Simulation summary

Calculations on Mo on Ru's site in amorphous Ru50Ta50 (mean over sites) with r²SCAN (remark: not checked against measurements; a learned potential made the glass; only 1 site gave a value; sites were chosen for an easy hop of the host's atom) yield a vacancy binding energy, E$_b$, with a neighbouring Ru vacancy (positive if attractive) of -0.16 eV. With r²SCAN, we obtain for Hf on Ru's site in amorphous Ru50Zr50 (mean over sites) (remark: not checked against measurements; a learned potential made the glass; some hops differ from the host atom's; sites were chosen for an easy hop of the host's atom) a vacancy binding energy, E$_b$, with a neighbouring Ru vacancy (positive if attractive) of -0.34 eV. Calculations on yttrium in place of an ruthenium atom in amorphous Ru$_{80}$P$_{20}$ (mean over sites) with RPBE on r²SCAN geometries (remark: not checked against measurements; a learned potential made the glass; only 1 site gave a value; sites were chosen for an easy hop of the host's atom) yield a vacancy binding energy, E$_b$, with a neighbouring Ru vacancy (positive if attractive) of 0.47 eV and a jump barrier into an adjacent ruthenium vacancy of 0.61 eV.